Simulation summary

[PBEsol ΔSCF on r2SCAN+rVV10 geometries] bare amorphous InGaZnO4, surface Zn atom (bonded to 3 O, and to Cl of the adsorbate; 1.7 Å below the adsorbate-free surface's top heavy atom) beside reacted SiHCl3 (split into Cl2HSi (on O and Zn) and Cl (on Ga)), coverage 0.86 per nm² (remark: its lab check passed, but had no case like this; one small patch, and a learned potential made the glass; its calibration, in a metal, may not carry over; other products may be lower): Zn 2p3/2 core-level binding energy (CLBE, from the surface's pre-adsorption vacuum level, aligned to one measured peak) = 1027.48 eV
[PBEsol ΔSCF on r2SCAN+rVV10 geometries] adsorbate-free wurtzite-type ZnO(10-10) (remark: its calibration, in a metal, may not carry over): vacuum-referenced Zn 2p3/2 XPS binding energy of the interior component at a depth of roughly 5 Å (calibrated to a single measured peak) = 1026.03 eV